Calculations on an In vacancy neighboring a W atom occupying an In lattice site in ZnGaInO4 (P2/m, no. 10) (cation-ordered structure, lowest-energy configuration for each charge state) with hybrid DFT (HSE06) (remark: the supercell may bias an open shell's anisotropy; not checked against measurements) yield a strain derivative of the defect formation energy, dE_f/dε, for biaxial tension in the (001) plane, q = +1, E_F at the VBM of 226 meV/% and a strain sensitivity of the charged-state formation energy at the VBM, q = +1, uniaxial tensile stress along [100], signed per unit tensile strain of 65 meV/%.